Computed values

PBEsol gives monoclinic CuAgSc2S3Te (Cm) a heat of formation of -0.99 eV atom⁻¹.
LDA predicts that rhombohedral magnesium aluminum bismuth oxide (Mg2AlBiO6) (R3) (remark: doubtful: it includes the strain energy of another functional's geometry) has a heat of formation of -2.43 eV atom⁻¹.